First-principles data

At the binary-encounter-Bethe (BEB) theory on Hartree-Fock orbitals with an ωB97M-V threshold level, gaseous RhO (name: rhodium monoxide) (remark: not checked against measurements; Hartree-Fock's electronic state may differ from DFT's) shows a total electron-impact ionization cross section at the peak of 7.37 Å² and an electron ionization (EI) cross-section peak energy of 83 eV.